Simulation summary

NbO5Sc2 (P-1, #2)
functional: r²SCAN
density: 4.60 g/cm³
energy above competing phases: 86 meV/atom
cohesive energy: 6.98 eV/atom